DFT results

r²SCAN run on amorphous InGaZnO4 with a low mass density of 5.53 g cm⁻³, In atom (neighbours O at 2.05, 2.11, 2.16, 2.18, 2.24 and 2.36 Å; nearest metal Zn at 2.98 Å; 4.3 Å from the defect) at interstitial H (charge 0; as H on metal; nearest metals Zn at 1.8 Å, Zn at 1.8 Å, Zn at 3.4 Å, Zn at 3.4 Å and Ga at 3.5 Å) (remark: a learned potential made the glass; this method's Ga and In couplings were 30 to 70% too small in two measured radicals; the isotropic part lacks core polarization; this form is never the stable one in HSE06) finished: ¹¹⁵In hyperfine tensor average (A_xx + A_yy + A_zz)/3 = -21.1 MHz, ¹¹⁵In A-tensor principal value (smallest by absolute value) = -18.2 MHz, principal ¹¹⁵In hyperfine coupling constant of intermediate magnitude = -22.3 MHz, principal ¹¹⁵In hyperfine coupling constant of greatest magnitude = -22.8 MHz
LAK on r2SCAN geometries run on amorphous InGaO_x (In/Ga = 1/1), In atom (neighbours O at 2.14, 2.17, 2.18, 2.24, 2.27 and 2.37 Å; nearest metal Ga at 2.99 Å; 3.95 Å from the defect) at an O vacancy (charge +1; the missing O was bonded to 2 In and 1 Ga; nearest metals In at 2.1 Å, In at 2.3 Å, Ga at 3.3 Å, In at 3.4 Å and In at 3.6 Å) (remark: not checked against measurements; a learned potential made the glass; it may ionize in a larger cell; the isotropic part lacks core polarization; this form is never the stable one in HSE06) finished: ¹¹⁵In hyperfine tensor average (A_xx + A_yy + A_zz)/3 = 100 MHz, ¹¹⁵In A-tensor principal value (smallest by absolute value) = 99.0 MHz, principal ¹¹⁵In hyperfine coupling constant of intermediate magnitude = 100 MHz, principal ¹¹⁵In hyperfine coupling constant of greatest magnitude = 102 MHz
HSE06 on r2SCAN geometries run on amorphous In-Ga-Zn oxide (In:Ga:Zn = 2:3:1), In atom (neighbours O at 2.07, 2.10, 2.17, 2.19 and 2.44 Å; nearest metal Ga at 3.13 Å; 2.13 Å from the defect) at an O vacancy (charge +1; the missing O was bonded to 1 In and 2 Ga; nearest metals Ga at 1.8 Å, In at 2.1 Å, Ga at 2.6 Å, Ga at 3.4 Å and Ga at 3.7 Å) (remark: not checked against measurements; a learned potential made the glass; this method's Ga and In couplings were 30 to 70% too small in two measured radicals; the isotropic part lacks core polarization; this form is never the stable one in HSE06) finished: ¹¹⁵In hyperfine tensor average (A_xx + A_yy + A_zz)/3 = 1681 MHz, ¹¹⁵In A-tensor principal value (smallest by absolute value) = 1632 MHz, principal ¹¹⁵In hyperfine coupling constant of intermediate magnitude = 1639 MHz, principal ¹¹⁵In hyperfine coupling constant of greatest magnitude = 1773 MHz
HSE06 on r2SCAN geometries run on amorphous InGaO_x (In/Ga = 1/5), In atom (neighbours O at 2.09, 2.13, 2.16 and 2.20 Å; nearest metal Ga at 3.25 Å; 1.96 Å from the defect) with the most spin in its sphere at an O vacancy (charge +1; the missing O was bonded to 1 In and 2 Ga; nearest metals Ga at 1.8 Å, In at 2.0 Å, Ga at 2.5 Å, Ga at 3.4 Å and Ga at 3.5 Å) (remark: not checked against measurements; a learned potential made the glass; this method's Ga and In couplings were 30 to 70% too small in two measured radicals; the isotropic part lacks core polarization) finished: ¹¹⁵In hyperfine tensor average (A_xx + A_yy + A_zz)/3 = 4164 MHz, ¹¹⁵In A-tensor principal value (smallest by absolute value) = 4093 MHz, principal ¹¹⁵In hyperfine coupling constant of intermediate magnitude = 4095 MHz, principal ¹¹⁵In hyperfine coupling constant of greatest magnitude = 4303 MHz
LAK on r2SCAN geometries run on amorphous oxide with a metal composition of In:Ga:Zn = 5:1:6, In atom (neighbours O at 2.01, 2.08, 2.19, 2.22 and 2.40 Å; nearest metal In at 3.11 Å; 6.75 Å from the defect) at an O vacancy (charge +1; the missing O was bonded to 2 In and 2 Zn; nearest metals In at 1.7 Å, In at 2.1 Å, Zn at 2.4 Å, Zn at 2.7 Å and Zn at 2.9 Å) (remark: not checked against measurements; a learned potential made the glass; it may ionize in a larger cell; the isotropic part lacks core polarization; this form is never the stable one in HSE06) finished: ¹¹⁵In hyperfine tensor average (A_xx + A_yy + A_zz)/3 = 33.9 MHz, ¹¹⁵In A-tensor principal value (smallest by absolute value) = 33.4 MHz, principal ¹¹⁵In hyperfine coupling constant of intermediate magnitude = 33.6 MHz, principal ¹¹⁵In hyperfine coupling constant of greatest magnitude = 34.7 MHz
HSE06 on r2SCAN geometries run on amorphous oxide with a metal composition of In:Ga:Zn = 4:1:1, In atom (neighbours O at 2.07, 2.08, 2.10, 2.18, 2.29 and 2.54 Å; nearest metal Zn at 3.06 Å; 4.94 Å from the defect) at an O vacancy (charge +1; the missing O was bonded to 1 In, 1 Ga and 2 Zn; nearest metals Ga at 1.8 Å, In at 2.3 Å, Zn at 2.3 Å, Zn at 2.5 Å and Zn at 3.4 Å) (remark: not checked against measurements; a learned potential made the glass; it may ionize in a larger cell; this method's Ga and In couplings were 30 to 70% too small in two measured radicals; the isotropic part lacks core polarization; this form is never the stable one in HSE06) finished: ¹¹⁵In hyperfine tensor average (A_xx + A_yy + A_zz)/3 = 151 MHz, ¹¹⁵In A-tensor principal value (smallest by absolute value) = 146 MHz, principal ¹¹⁵In hyperfine coupling constant of intermediate magnitude = 146 MHz, principal ¹¹⁵In hyperfine coupling constant of greatest magnitude = 161 MHz
HSE06 on r2SCAN geometries run on amorphous InZnO_x (In/Zn = 1/3), In atom (neighbours O at 2.07, 2.11, 2.18 and 2.21 Å; nearest metal Zn at 3.12 Å; 1.87 Å from the defect) with the most spin in its sphere at an O vacancy (charge +1; the missing O was bonded to 1 In and 3 Zn; nearest metals In at 1.9 Å, Zn at 2.2 Å, Zn at 2.5 Å, Zn at 2.5 Å and In at 3.3 Å) (remark: not checked against measurements; a learned potential made the glass; it may ionize in a larger cell; this method's Ga and In couplings were 30 to 70% too small in two measured radicals; the isotropic part lacks core polarization; this form is never the stable one in HSE06) finished: ¹¹⁵In hyperfine tensor average (A_xx + A_yy + A_zz)/3 = 3381 MHz, ¹¹⁵In A-tensor principal value (smallest by absolute value) = 3310 MHz, principal ¹¹⁵In hyperfine coupling constant of intermediate magnitude = 3314 MHz, principal ¹¹⁵In hyperfine coupling constant of greatest magnitude = 3520 MHz
r²SCAN run on amorphous oxide with a metal composition of In:Ga:Zn = 5:1:3, In atom (neighbours O at 2.13, 2.18, 2.19, 2.20 and 2.60 Å; nearest metal Zn at 3.06 Å; 2.04 Å from the defect) with the most spin in its sphere at an O vacancy holding one H (charge 0; as H on metal; the missing O was bonded to 2 In, 1 Ga and 1 Zn; nearest metals In at 2.0 Å, In at 2.0 Å, In at 2.6 Å, In at 3.3 Å and Ga at 3.5 Å) (remark: not checked against measurements; a learned potential made the glass; the structure isn't a minimum in HSE06; it may ionize in a larger cell; this method's Ga and In couplings were 30 to 70% too small in two measured radicals; the isotropic part lacks core polarization; this form is never the stable one in HSE06) finished: ¹¹⁵In hyperfine tensor average (A_xx + A_yy + A_zz)/3 = 2819 MHz, ¹¹⁵In A-tensor principal value (smallest by absolute value) = 2772 MHz, principal ¹¹⁵In hyperfine coupling constant of intermediate magnitude = 2773 MHz, principal ¹¹⁵In hyperfine coupling constant of greatest magnitude = 2913 MHz
r²SCAN run on amorphous InGaO_x (In/Ga = 1/2), In atom (neighbours O at 2.08, 2.10, 2.11, 2.11 and 2.32 Å; nearest metal Ga at 3.02 Å; 2.17 Å from the defect) at an O vacancy (charge +1; the missing O was bonded to 4 In; nearest metals In at 2.2 Å, In at 2.3 Å, In at 2.3 Å, Ga at 3.3 Å and Ga at 3.6 Å) (remark: not checked against measurements; a learned potential made the glass; it may ionize in a larger cell; this method's Ga and In couplings were 30 to 70% too small in two measured radicals; the isotropic part lacks core polarization; this form is never the stable one in HSE06) finished: ¹¹⁵In hyperfine tensor average (A_xx + A_yy + A_zz)/3 = 385 MHz, ¹¹⁵In A-tensor principal value (smallest by absolute value) = 379 MHz, principal ¹¹⁵In hyperfine coupling constant of intermediate magnitude = 381 MHz, principal ¹¹⁵In hyperfine coupling constant of greatest magnitude = 396 MHz
r²SCAN run on amorphous oxide with a metal composition of In:Ga:Zn = 2:1:1, In atom (neighbours O at 2.09, 2.16, 2.17, 2.17, 2.19 and 2.59 Å; nearest metal Ga at 3.00 Å; 4.67 Å from the defect) at an O vacancy (charge +1; the missing O was bonded to 1 In, 1 Ga and 1 Zn; nearest metals Ga at 1.8 Å, In at 2.3 Å, Zn at 2.6 Å, Ga at 3.4 Å and Zn at 3.5 Å) (remark: not checked against measurements; a learned potential made the glass; it may ionize in a larger cell; this method's Ga and In couplings were 30 to 70% too small in two measured radicals; the isotropic part lacks core polarization; this form is never the stable one in HSE06) finished: ¹¹⁵In hyperfine tensor average (A_xx + A_yy + A_zz)/3 = 78.0 MHz, ¹¹⁵In A-tensor principal value (smallest by absolute value) = 76.9 MHz, principal ¹¹⁵In hyperfine coupling constant of intermediate magnitude = 77.0 MHz, principal ¹¹⁵In hyperfine coupling constant of greatest magnitude = 80.2 MHz
LAK on r2SCAN geometries run on amorphous InZnO_x (In/Zn = 1/1), In atom (neighbours O at 2.08, 2.11, 2.16, 2.21, 2.23 and 2.51 Å; nearest metal Zn at 3.00 Å; 3.27 Å from the defect) at interstitial H (charge 0; as H on metal; nearest metals Zn at 1.8 Å, Zn at 1.8 Å, In at 2.9 Å, In at 3.0 Å and Zn at 3.2 Å) (remark: a learned potential made the glass; the structure isn't a minimum in HSE06; the isotropic part lacks core polarization; this form is never the stable one in HSE06) finished: ¹¹⁵In hyperfine tensor average (A_xx + A_yy + A_zz)/3 = -47.5 MHz, ¹¹⁵In A-tensor principal value (smallest by absolute value) = -46.5 MHz, principal ¹¹⁵In hyperfine coupling constant of intermediate magnitude = -47.2 MHz, principal ¹¹⁵In hyperfine coupling constant of greatest magnitude = -48.8 MHz
HSE06 on r2SCAN geometries run on amorphous In-Zn oxide (In:Zn = 5:1), In atom (neighbours O at 2.06, 2.10, 2.12, 2.27 and 2.42 Å; nearest metal In at 3.24 Å; 2.0 Å from the defect) at an O vacancy (charge +1; the missing O was bonded to 3 In; nearest metals In at 1.9 Å, In at 2.0 Å, In at 2.1 Å, In at 3.5 Å and In at 3.8 Å) (remark: not checked against measurements; a learned potential made the glass; it may ionize in a larger cell; this method's Ga and In couplings were 30 to 70% too small in two measured radicals; the isotropic part lacks core polarization; this form is never the stable one in HSE06) finished: ¹¹⁵In hyperfine tensor average (A_xx + A_yy + A_zz)/3 = 1024 MHz, ¹¹⁵In A-tensor principal value (smallest by absolute value) = 989 MHz, principal ¹¹⁵In hyperfine coupling constant of intermediate magnitude = 993 MHz, principal ¹¹⁵In hyperfine coupling constant of greatest magnitude = 1089 MHz
r²SCAN run on amorphous oxide with a metal composition of In:Ga:Zn = 1:1:4, In atom (neighbours O at 2.10, 2.11, 2.16, 2.24 and 2.25 Å; nearest metal Zn at 3.12 Å; 4.42 Å from the defect) at an O vacancy (charge +1; the missing O was bonded to 2 Ga and 2 Zn; nearest metals Ga at 1.8 Å, Ga at 1.9 Å, Zn at 2.5 Å, Zn at 2.7 Å and Zn at 3.3 Å) (remark: not checked against measurements; a learned potential made the glass; it may ionize in a larger cell; this method's Ga and In couplings were 30 to 70% too small in two measured radicals; the isotropic part lacks core polarization; this form is never the stable one in HSE06) finished: ¹¹⁵In hyperfine tensor average (A_xx + A_yy + A_zz)/3 = 334 MHz, ¹¹⁵In A-tensor principal value (smallest by absolute value) = 328 MHz, principal ¹¹⁵In hyperfine coupling constant of intermediate magnitude = 328 MHz, principal ¹¹⁵In hyperfine coupling constant of greatest magnitude = 346 MHz
LAK on r2SCAN geometries run on amorphous oxide with a metal composition of In:Ga:Zn = 2:1:3, In atom (neighbours O at 2.06, 2.10, 2.15, 2.18 and 2.21 Å; nearest metal Zn at 3.07 Å; 4.63 Å from the defect) at an O vacancy holding one H (charge 0; as H on metal; the missing O was bonded to 2 In and 2 Zn; nearest metals Zn at 1.9 Å, In at 2.0 Å, Zn at 2.0 Å, In at 2.5 Å and In at 3.5 Å) (remark: not checked against measurements; a learned potential made the glass; it may ionize in a larger cell; the isotropic part lacks core polarization; this form is never the stable one in HSE06) finished: ¹¹⁵In hyperfine tensor average (A_xx + A_yy + A_zz)/3 = 76.0 MHz, ¹¹⁵In A-tensor principal value (smallest by absolute value) = 75.0 MHz, principal ¹¹⁵In hyperfine coupling constant of intermediate magnitude = 76.0 MHz, principal ¹¹⁵In hyperfine coupling constant of greatest magnitude = 78.0 MHz
LAK on r2SCAN geometries run on amorphous In-Ga-Zn oxide (In:Ga:Zn = 3:1:2), In atom (neighbours O at 2.05, 2.10, 2.10, 2.20 and 2.20 Å; nearest metal Zn at 2.98 Å; 5.02 Å from the defect) at an O vacancy (charge +1; the missing O was bonded to 3 In and 1 Ga; nearest metals In at 2.0 Å, In at 2.2 Å, In at 2.3 Å, Ga at 2.9 Å and Zn at 3.2 Å) (remark: not checked against measurements; a learned potential made the glass; the isotropic part lacks core polarization; this form is never the stable one in HSE06) finished: ¹¹⁵In hyperfine tensor average (A_xx + A_yy + A_zz)/3 = 25.2 MHz, ¹¹⁵In A-tensor principal value (smallest by absolute value) = 23.7 MHz, principal ¹¹⁵In hyperfine coupling constant of intermediate magnitude = 24.1 MHz, principal ¹¹⁵In hyperfine coupling constant of greatest magnitude = 27.8 MHz
r²SCAN run on amorphous oxide with a metal composition of In:Ga:Zn = 1:3:6, In atom (neighbours O at 2.06, 2.07, 2.10, 2.13 and 2.24 Å; nearest metal Zn at 3.20 Å; 5.04 Å from the defect) at an O vacancy (charge +1; the missing O was bonded to 2 Ga and 1 Zn; nearest metals Ga at 1.7 Å, Zn at 2.6 Å, Zn at 3.1 Å, Ga at 3.2 Å and Zn at 3.5 Å) (remark: not checked against measurements; a learned potential made the glass; this method's Ga and In couplings were 30 to 70% too small in two measured radicals; the isotropic part lacks core polarization; this form is never the stable one in HSE06) finished: ¹¹⁵In hyperfine tensor average (A_xx + A_yy + A_zz)/3 = 261 MHz, ¹¹⁵In A-tensor principal value (smallest by absolute value) = 256 MHz, principal ¹¹⁵In hyperfine coupling constant of intermediate magnitude = 257 MHz, principal ¹¹⁵In hyperfine coupling constant of greatest magnitude = 271 MHz
LAK on r2SCAN geometries run on amorphous InGaO_x (In/Ga = 2/1), In atom (neighbours O at 2.02, 2.07, 2.09, 2.13 and 2.21 Å; nearest metal In at 3.08 Å; 5.3 Å from the defect) at an O vacancy (charge +1; the missing O was bonded to 2 In and 2 Ga; nearest metals Ga at 1.8 Å, Ga at 1.9 Å, In at 2.6 Å, In at 2.9 Å and Ga at 3.4 Å) (remark: not checked against measurements; a learned potential made the glass; the isotropic part lacks core polarization; this form is never the stable one in HSE06) finished: ¹¹⁵In hyperfine tensor average (A_xx + A_yy + A_zz)/3 = 55.0 MHz, ¹¹⁵In A-tensor principal value (smallest by absolute value) = 51.1 MHz, principal ¹¹⁵In hyperfine coupling constant of intermediate magnitude = 51.5 MHz, principal ¹¹⁵In hyperfine coupling constant of greatest magnitude = 62.4 MHz
LAK on r2SCAN geometries run on amorphous In-Ga-Zn oxide (In:Ga:Zn = 4:2:3), In atom (neighbours O at 2.08, 2.15, 2.16, 2.22 and 2.25 Å; nearest metal In at 3.00 Å; 2.14 Å from the defect) at an O vacancy (charge +1; the missing O was bonded to 3 In; nearest metals In at 2.1 Å, In at 2.1 Å, In at 2.5 Å, Zn at 2.9 Å and In at 3.3 Å) (remark: not checked against measurements; a learned potential made the glass; it may ionize in a larger cell; the isotropic part lacks core polarization; this form is never the stable one in HSE06) finished: ¹¹⁵In hyperfine tensor average (A_xx + A_yy + A_zz)/3 = 981 MHz, ¹¹⁵In A-tensor principal value (smallest by absolute value) = 936 MHz, principal ¹¹⁵In hyperfine coupling constant of intermediate magnitude = 940 MHz, principal ¹¹⁵In hyperfine coupling constant of greatest magnitude = 1068 MHz
r²SCAN run on amorphous InZnO_x (In/Zn = 2/1), In atom (neighbours O at 2.12, 2.14, 2.14, 2.14 and 2.18 Å; nearest metal Zn at 3.18 Å; 4.81 Å from the defect) at an O vacancy holding one H (charge 0; as H on metal; the missing O was bonded to 2 In and 1 Zn; nearest metals In at 2.0 Å, In at 2.0 Å, Zn at 3.0 Å, Zn at 3.3 Å and In at 3.7 Å) (remark: not checked against measurements; a learned potential made the glass; it may ionize in a larger cell; this method's Ga and In couplings were 30 to 70% too small in two measured radicals; the isotropic part lacks core polarization; this form is never the stable one in HSE06) finished: ¹¹⁵In hyperfine tensor average (A_xx + A_yy + A_zz)/3 = 67.1 MHz, ¹¹⁵In A-tensor principal value (smallest by absolute value) = 66.4 MHz, principal ¹¹⁵In hyperfine coupling constant of intermediate magnitude = 66.7 MHz, principal ¹¹⁵In hyperfine coupling constant of greatest magnitude = 68.2 MHz
r²SCAN run on amorphous oxide with a metal composition of In:Ga:Zn = 3:1:1, In atom (neighbours O at 2.09, 2.09, 2.16 and 2.24 Å; H at 2.23 Å; nearest metal Ga at 2.83 Å; 2.1 Å from the defect) at an O vacancy holding one H (charge 0; as H on metal; the missing O was bonded to 2 In, 1 Ga and 1 Zn; nearest metals In at 2.0 Å, In at 2.1 Å, In at 2.5 Å, Zn at 2.6 Å and Ga at 3.2 Å) (remark: not checked against measurements; a learned potential made the glass; this method's Ga and In couplings were 30 to 70% too small in two measured radicals; the isotropic part lacks core polarization; this form is never the stable one in HSE06) finished: ¹¹⁵In hyperfine tensor average (A_xx + A_yy + A_zz)/3 = 1328 MHz, ¹¹⁵In A-tensor principal value (smallest by absolute value) = 1283 MHz, principal ¹¹⁵In hyperfine coupling constant of intermediate magnitude = 1286 MHz, principal ¹¹⁵In hyperfine coupling constant of greatest magnitude = 1415 MHz
LAK on r2SCAN geometries run on amorphous oxide with a metal composition of In:Ga:Zn = 1:1:2, In atom (neighbours O at 2.13, 2.17, 2.20, 2.33, 2.39, 2.46 and 2.57 Å; nearest metal Ga at 3.19 Å; 4.17 Å from the defect) at an O vacancy (charge +1; the missing O was bonded to 1 In, 1 Ga and 1 Zn; nearest metals Ga at 1.6 Å, In at 2.0 Å, Zn at 2.4 Å, Zn at 3.2 Å and Zn at 3.3 Å) (remark: not checked against measurements; a learned potential made the glass; the isotropic part lacks core polarization; this form is never the stable one in HSE06) finished: ¹¹⁵In hyperfine tensor average (A_xx + A_yy + A_zz)/3 = 80.0 MHz, ¹¹⁵In A-tensor principal value (smallest by absolute value) = 79.0 MHz, principal ¹¹⁵In hyperfine coupling constant of intermediate magnitude = 79.0 MHz, principal ¹¹⁵In hyperfine coupling constant of greatest magnitude = 82.0 MHz
r²SCAN run on amorphous InZnO_x (In/Zn = 1/5), In atom (neighbours O at 2.13, 2.15, 2.18, 2.18, 2.22 and 2.24 Å; nearest metal Zn at 2.97 Å; 2.58 Å from the defect) at interstitial H (charge 0; as H on metal; nearest metals Zn at 1.7 Å, Zn at 2.2 Å, Zn at 2.6 Å, In at 2.6 Å and Zn at 2.6 Å) (remark: a learned potential made the glass; this method's Ga and In couplings were 30 to 70% too small in two measured radicals; the isotropic part lacks core polarization; this form is never the stable one in HSE06) finished: ¹¹⁵In hyperfine tensor average (A_xx + A_yy + A_zz)/3 = -59.8 MHz, ¹¹⁵In A-tensor principal value (smallest by absolute value) = -57.6 MHz, principal ¹¹⁵In hyperfine coupling constant of intermediate magnitude = -59.8 MHz, principal ¹¹⁵In hyperfine coupling constant of greatest magnitude = -62.1 MHz
LAK on r2SCAN geometries run on amorphous In-Ga oxide (In:Ga = 3:1), In atom (neighbours O at 2.10, 2.15, 2.16, 2.19, 2.36 and 2.36 Å; nearest metal In at 3.12 Å; 4.72 Å from the defect) at an O vacancy holding one H (charge 0; as H on metal; the missing O was bonded to 4 In; nearest metals In at 1.9 Å, In at 2.0 Å, In at 2.4 Å, In at 3.8 Å and In at 3.8 Å) (remark: not checked against measurements; a learned potential made the glass; it may ionize in a larger cell; the isotropic part lacks core polarization; this form is never the stable one in HSE06) finished: ¹¹⁵In hyperfine tensor average (A_xx + A_yy + A_zz)/3 = 129 MHz, ¹¹⁵In A-tensor principal value (smallest by absolute value) = 127 MHz, principal ¹¹⁵In hyperfine coupling constant of intermediate magnitude = 127 MHz, principal ¹¹⁵In hyperfine coupling constant of greatest magnitude = 134 MHz
LAK on r2SCAN geometries run on amorphous oxide with a metal composition of In:Ga:Zn = 1:2:1, In atom (neighbours O at 2.11, 2.19, 2.19, 2.26, 2.29 and 2.35 Å; nearest metal Ga at 3.12 Å; 4.2 Å from the defect) at an O vacancy holding one H (charge 0; as H on metal; the missing O was bonded to 1 In and 2 Ga; nearest metals In at 1.7 Å, Ga at 1.8 Å, In at 2.7 Å, Ga at 2.8 Å and Ga at 3.3 Å) (remark: not checked against measurements; a learned potential made the glass; it may ionize in a larger cell; the isotropic part lacks core polarization; this form is never the stable one in HSE06) finished: ¹¹⁵In hyperfine tensor average (A_xx + A_yy + A_zz)/3 = 133 MHz, ¹¹⁵In A-tensor principal value (smallest by absolute value) = 130 MHz, principal ¹¹⁵In hyperfine coupling constant of intermediate magnitude = 130 MHz, principal ¹¹⁵In hyperfine coupling constant of greatest magnitude = 138 MHz